Simulation summary

With r2SCAN+rVV10, we obtain for Ti(0001) [P63/mmc] deposited on KAgO(101) [I4/mmm] a shortest interfacial contact distance of 1.92 Å and a dipole-induced potential shift at the interface of 3.45 eV.
Calculations on ZrB12(100) [Fm-3m] deposited on SrO(100) [Fm-3m] with r2SCAN+rVV10 yield a shortest interfacial contact distance of 1.51 Å and a dipole-induced potential shift at the interface of 3.92 eV.
With r2SCAN+rVV10, we obtain for Ru(10-10) [P63/mmc] deposited on SrHfO3(101) [Pnma] a shortest interfacial contact distance of 2.15 Å and a dipole-induced potential shift at the interface of 1.46 eV.
With r2SCAN+rVV10, we obtain for P63/mmc Lu(0001) on Fm-3m MgO(100) a shortest interfacial contact distance of 2.28 Å and a dipole-induced potential shift at the interface of 2.34 eV.
Calculations on Fd-3m LiZn(111) on R-3c Ga2O3(0001) with r2SCAN+rVV10 yield a shortest interfacial contact distance of 1.84 Å and a dipole-induced potential shift at the interface of -1.56 eV.
Calculations on LiPb(11-20) [R-3m] deposited on MgO(100) [Fm-3m] with r2SCAN+rVV10 yield a shortest interfacial contact distance of 2.03 Å and a dipole-induced potential shift at the interface of 1.36 eV.
Calculations on Ga7Te10(01-12) [R32] deposited on SiO2(01-11) [P3221] with r2SCAN+rVV10 yield a shortest interfacial contact distance of 1.84 Å.
Calculations on Ti(0001) [P63/mmc] deposited on CdZnTe2(001) [P-4m2] [zincblende (100)], coincidence cell 4 with r2SCAN+rVV10 yield a shortest interfacial contact distance of 2.63 Å and a dipole-induced potential shift at the interface of 0.183 eV.
Calculations on Mo2C(101) [Pbcn] deposited on CuAlO2(01-12) [R-3m] with r2SCAN+rVV10 yield a shortest interfacial contact distance of 1.90 Å and a dipole-induced potential shift at the interface of -0.0632 eV.
Calculations on Nb21S8(100) [I4/m] deposited on BaSe(100) [Fm-3m] with r2SCAN+rVV10 yield a shortest interfacial contact distance of 2.77 Å and a dipole-induced potential shift at the interface of 1.74 eV.
Calculations on Pm-3m BaMoO3(110) on Fm-3m Li3Sb(110) with r2SCAN+rVV10 yield a shortest interfacial contact distance of 1.82 Å and a dipole-induced potential shift at the interface of -0.631 eV.
With r2SCAN+rVV10, we obtain for Ti5Si4(001) [P41212] deposited on KBr(100) [Fm-3m] a shortest interfacial contact distance of 2.62 Å and a dipole-induced potential shift at the interface of 1.56 eV.
With r2SCAN+rVV10, we obtain for SiO2(001) [P41212] deposited on AlF3(01-12) [R-3c] a shortest interfacial contact distance of 1.67 Å and a dipole-induced potential shift at the interface of -0.721 eV.
With r2SCAN+rVV10, we obtain for MgI2(0001) [P-3m1] deposited on Ge(111) [Fd-3m] a shortest interfacial contact distance of 3.78 Å.
Calculations on YGe3(001) [Cmcm] deposited on BAs(111)A [F-43m], coincidence cell 2 with r2SCAN+rVV10 yield a shortest interfacial contact distance of 2.12 Å and a dipole-induced potential shift at the interface of -1.13 eV.
Calculations on YbSi2(10-11) [P6/mmm] deposited on La2O3(0001) [P-3m1] with r2SCAN+rVV10 yield a shortest interfacial contact distance of 1.73 Å and a dipole-induced potential shift at the interface of 1.47 eV.
With r2SCAN+rVV10, we obtain for YH2(111) [Fm-3m] deposited on BN(0001) [P63/mmc] a shortest interfacial contact distance of 2.95 Å and a dipole-induced potential shift at the interface of 0.479 eV.
With r2SCAN+rVV10, we obtain for Cmcm ZrSi2(010) on Fm-3m SrO(100), fit 2 a shortest interfacial contact distance of 1.79 Å and a dipole-induced potential shift at the interface of 3.03 eV.
Calculations on Pnma Cr3C2(001) on P-3m1 MgO2H2(0001) with r2SCAN+rVV10 yield a shortest interfacial contact distance of 2.11 Å and a dipole-induced potential shift at the interface of 2.87 eV.
With r2SCAN+rVV10, we obtain for Sr(10-10) [P63/mmc] deposited on BN(110) [F-43m] a shortest interfacial contact distance of 2.50 Å and a dipole-induced potential shift at the interface of -1.30 eV.
With r2SCAN+rVV10, we obtain for W(100) [Im-3m] deposited on Ta2O5(111) [C2/c] a shortest interfacial contact distance of 1.90 Å and a dipole-induced potential shift at the interface of -0.178 eV.
With r2SCAN+rVV10, we obtain for TiN(100) [Fm-3m] deposited on BiPO4(10-10) [P3121] a shortest interfacial contact distance of 1.93 Å.
Calculations on NbN(10-10) [P-6m2] deposited on TaN(10-10) [P-6m2] with r2SCAN+rVV10 yield a shortest interfacial contact distance of 2.22 Å.
With r2SCAN+rVV10, we obtain for LaZn5(10-10) [P6/mmm] deposited on Ge(100) [Fd-3m], coincidence cell 2 a shortest interfacial contact distance of 2.40 Å and a dipole-induced potential shift at the interface of -0.643 eV.